Simulation summary

ScNi<sub>4</sub>In (Cmmm, #65); r2SCAN meta-GGA; DOS within ~0.4 eV of E<sub>F</sub>: 0.789 states/eV per atom; ω<sub>max</sub>(Γ) of the simulation cell: 347.0 cm^-1
Cr<sub>3</sub>MoRu<sub>2</sub> (R-3m, #166); HSE06 hybrid DFT; DOS within ~0.4 eV of E<sub>F</sub>: 0.603 states/eV per atom; Hill-averaged shear modulus G<sub>H</sub>: 126.5 GPa; Young's modulus E in the Hill approximation: 331.8 GPa; ω<sub>max</sub>(Γ) of the simulation cell: 400.5 cm^-1; enthalpy of mixing ΔH<sub>mix</sub> from the Fd-3m end members Cr<sub>2</sub>Ru and Mo<sub>2</sub>Ru: 13.75 meV per atom; Poisson's ratio (Voigt–Reuss–Hill average): 0.312
HfZr<sub>2</sub>Rh<sub>6</sub>Ga<sub>3</sub> (Immm, #71), 2.5 GPa; DFT (PBEsol); DOS within ~0.4 eV of E<sub>F</sub>: 0.301 states/eV per atom
HfNb<sub>3</sub>PdIn (P1, #1); HSE12s; DOS within ~0.4 eV of E<sub>F</sub>: 0.655 states/eV per atom
ScCu2Au2Sn (Imm2); DFT-LDA; DOS within ~0.4 eV of E<sub>F</sub>: 0.511 states/eV per atom
NiPdAu<sub>2</sub>Sb<sub>8</sub> (I4/mmm, #139); BEEF-vdW; DOS within ~0.4 eV of E<sub>F</sub>: 0.440 states/eV per atom
Mg<sub>3</sub>Ir<sub>2</sub>Ag (P4/mmm, #123); DFT (PBEsol); DOS within ~0.4 eV of E<sub>F</sub>: 0.428 states/eV per atom
In<sub>5</sub>B<sub>2</sub>Sb<sub>7</sub> (I-4m2, #119); r2SCAN meta-GGA; DOS within ~0.4 eV of E<sub>F</sub>: 0.126 states/eV per atom
BaSrNi2Si2 (Imma); r2SCAN meta-GGA; DOS within ~0.4 eV of E<sub>F</sub>: 0.656 states/eV per atom; ω<sub>max</sub>(Γ) of the simulation cell: 357.9 cm^-1; enthalpy of mixing ΔH<sub>mix</sub> from the P4/nmm end members BaNiSi and SrNiSi: 0.859 meV per atom
Sr<sub>2</sub>Ca<sub>2</sub>Ru<sub>4</sub>SiGe<sub>3</sub> (I4mm, #107), (001) biaxial strain, ε<sub>∥</sub> = +2.4%, ε<sub>⊥</sub> = 0; HSE06 hybrid DFT; DOS within ~0.4 eV of E<sub>F</sub>: 0.251 states/eV per atom; strain energy: 17.36 meV per atom; average in-plane stress (σ<sub>xx</sub> + σ<sub>yy</sub>)/2 (tensile > 0): 5.023 GPa
TaPd<sub>2</sub> (Cmcm, #63); DFT-LDA; DOS within ~0.4 eV of E<sub>F</sub>: 0.598 states/eV per atom
Sc<sub>4</sub>HfTiIn<sub>6</sub> (I4/mmm, #139); WC; DOS within ~0.4 eV of E<sub>F</sub>: 0.901 states/eV per atom; largest on-site spin moment: 0.001 μ_B
Hf2SiGe (Pmn21); SCAN; DOS within ~0.4 eV of E<sub>F</sub>: 0.256 states/eV per atom
Pt<sub>5</sub>S<sub>3</sub>Se<sub>5</sub>Te<sub>2</sub> (P3m1, #156), (0001) in-plane biaxial strain of -2%; HSE06+D3(BJ) (remark: doubtful: it relaxed to a cell whose proportions differ from the given one's by over 8%); DOS within ~0.4 eV of E<sub>F</sub>: 0.158 states/eV per atom; strain energy: 8.560 meV per atom; average in-plane stress (σ<sub>xx</sub> + σ<sub>yy</sub>)/2 (tensile > 0): -3.735 GPa
SrCu<sub>2</sub>O<sub>3</sub> (Cmmm, #65); r2SCAN meta-GGA; DOS within ~0.4 eV of E<sub>F</sub>: 0.296 states/eV per atom
A15 V<sub>3</sub>Ge (Pm-3n, #223); HSE06 hybrid DFT; DOS within ~0.4 eV of E<sub>F</sub>: 0.899 states/eV per atom; ω<sub>max</sub>(Γ) of the simulation cell: 326.3 cm^-1